DFT results

C10H7Br3N2O in P-1, triclinic / r2SCAN+rVV10 shifted to the HSE06 gap / refractive index at 589 nm (at 19° from a): 1.73 / refractive index at 589 nm (at 36° from b): 2.10 / refractive index at 589 nm (at 48° from c): 2.33
La4P3Se in Cmmm, orthorhombic / r2SCAN+rVV10 / band centre from the Fermi level (filled shells, Se 4p): -3.99 eV